Fe3GaB (Pm-3m, cubic); DFT-PBEsol; mass per unit volume: 7.625 g/cm3; mean nearest-neighbor separation: 2.047 Å; a-axis lattice constant: 3.780 Å; average distance from the B site to its 6 nearest neighbors: 1.890 Å
FeI2 (P4/mmm), on the lattice of CuI2; PBE+D3(BJ); magnetic moment: 1.15 μB/atom
PbCaFe2O6 (P4/mmm); DFT-PBE; mass per unit volume: 6.683 g/cm3; mean nearest-neighbor separation: 2.064 Å; a-axis lattice constant: 3.835 Å; c-axis lattice parameter: 7.685 Å; average distance from the Pb site to its 12 nearest neighbors: 2.755 Å
PbSiGe2 (P3m1, trigonal); MACE-MPA-0 (machine-learned potential) (remark: without LO-TO splitting); highest Γ-point phonon frequency: 334 1/cm